Q: What does GGA-PBEsol give for PdSrO3 (space group #182)?
A: The volume per atom is 14.9 Å³ per atom.

Q: What does PBEsol+U give for ZrNiCu2O4 (space group #10)?
A: The maximum atom-resolved spin moment is 1.778 Bohr magnetons.

Q: What does GGA-PBEsol give for BiLi2RbBr3Cl3 (space group #1) ((100)-plane biaxial strain: -1%)?
A: The computed Eg is 3.49 eV.

Q: What does PET-MAD-S 1.6 (machine-learned potential) give for SnCd4SSe4 (space group #160)?
A: The B0 is 63 GPa.

Q: What does r²SCAN give for TiNbTa2N4 (space group #25) (lattice parameters set to Ta2NbVN4 values)?
A: The computed Eg is 0.00 eV.

Q: What does HSE06 give for PbSnAcKSe4 (space group #119) (remark: doubtful: the cell and its end members may not have kept one structure)?
A: The formation energy referenced to the I4/mmm phases of KAcPb2Se4 and KAcSn2Se4 is 0.404 meV per atom.

Q: What does PET-OMat-S (machine-learned potential) give for NiRuW2 (space group #25) (uniaxial strain ∥ [001]: +2%)?
A: The minimum optical phonon frequency ω_min at the Γ point (imaginary modes negative) is 30.74 cm^-1.

Task: estimate the HSE06 result for Ti2B (space group R3m).
Answer: density of states within about 0.2 eV of the Fermi energy 0.448 states/eV per atom

Q: What does HSE06 give for Mg4PbTe2Se3 (space group #8) (remark: doubtful)?
A: The reciprocal of the direction-averaged inverse hole effective mass is 1.383 m0.

Q: What does MN15-L give for In2Al3As3Bi2 (space group #160) (lattice parameters set to In2Al3As3Sb2 values)?
A: The density of states within about 0.2 eV of the Fermi energy is 0.127 states/eV per atom.

Q: What does ωB97X give for K2ZnSiTe4 (space group I-42m)?
A: The volume per atom is 33.3 Å³ per atom.

Task: estimate the r²SCAN result for GdSnC (space group P4/nmm) (on the lattice of GdSnO).
Answer: density of states within about 0.2 eV of the Fermi energy 0.605 states/eV per atom and maximum atom-resolved spin moment 6.897 Bohr magnetons

Task: estimate the HSE06+D3 result for B2BrI5 (space group #6).
Answer: cell length a 7.139 Å, cell parameter along the b axis 7.670 Å, c lattice constant 7.176 Å, ρ 3.581 g/cm3, mean NN distance 2.057 Å and angle β between the conventional lattice vectors a and c 119.7 deg

Q: What does GGA-PBEsol give for ScLiRb2F6 (space group #225) (lattice parameters set to Rb2LiGaF6 values)?
A: The minimum optical phonon frequency ω_min at the Γ point (imaginary modes negative) is 106.4 cm^-1, the average electronic part of the relative permittivity is 2.399, the long-wavelength index of refraction (isotropic average) is 1.549 and the optical birefringence (extraordinary minus ordinary) is 0.000.

Q: What does HSE06 give for AgPd3Hf2 (space group #99)?
A: The volume per atom is 17.3 Å³ per atom.

Q: What does GGA-PBEsol give for HfSr2S4 (space group #55)?
A: The volume per atom is 24.1 Å³ per atom.

Task: estimate the GGA-PBEsol result for Si3GeSn2 (space group #119) ((001)-plane biaxial strain: +2%).
Answer: E_strain 6.439 meV per atom and mean in-plane normal stress in the tension-positive convention 2.050 GPa

Q: What does GGA-PBEsol give for Ga2NAs (space group P3m1) (+0.5% biaxial strain in the (0001) plane)?
A: The product of resistivity and electron mean free path along the c direction is 83.95 10⁻¹⁶ Ω m², the E_strain is 0.489 meV per atom and the mean in-plane normal stress in the tension-positive convention is 0.961 GPa.

Task: estimate the GW (G₀W₀@HSE06) result for Zn3PbS3Te (space group #156).
Answer: computed Eg 1.03 eV

Task: estimate the GGA-PBEsol result for AlGa3Ba2 (space group #8).
Answer: density of states within about 0.2 eV of the Fermi energy 0.503 states/eV per atom, ħω_p (directional average) 3.360 eV and product of resistivity and electron mean free path, averaged over directions 21.66 10⁻¹⁶ Ω m²

Q: What does HLE17 give for Li2AgAsS4 (space group #121)?
A: The computed minimum vertical band gap is 2.200 eV.

Q: What does HSE06 give for ZnLaSbN (space group #160) (lattice parameters set to LaZnAsN values)?
A: The computed Eg is 0.00 eV.

Q: What does r²SCAN give for Al2CuAuO4 (space group #187)?
A: The reciprocal of the direction-averaged inverse hole effective mass is 0.477 m0.

Task: estimate the PET-OMat-S (machine-learned potential) result for CuRhTi4 (space group #123).
Answer: elastic stiffness coefficient c44 87.24 GPa, Poisson's ratio (Voigt–Reuss–Hill average) 0.306, speed of sound (longitudinal, polycrystalline) 5.818 km s⁻¹, isotropic aggregate VS 3.073 km s⁻¹ and elastic Debye temperature θD 410.3 K